| compound | symmetry | method | result |
|---|---|---|---|
| Pd2PtCu2Au2 | C2/m | r²SCAN | V_zz(Au) -5.18 ×10²¹ V/m²; η_Q(Au) 0.67 |
| MgHgS2 | Pna21 | r²SCAN | V_zz(Hg) 1.03 ×10²¹ V/m²; η_Q(Hg) 0.93 |
| LaMgAuP2 | P3m1 | r²SCAN | V_zz(Au) 13.9 ×10²¹ V/m²; η_Q(Au) 0.00; abs(C_Q) for Au 184 MHz; Au NQR frequency ν_NQR (highest line) 91.8 MHz |
| Sc4Cu3Au2 | C2/m | r²SCAN | V_zz(Au) 9.27 ×10²¹ V/m²; η_Q(Au) 0.33; abs(C_Q) for Au 123 MHz; Au NQR frequency ν_NQR (highest line) 62.4 MHz |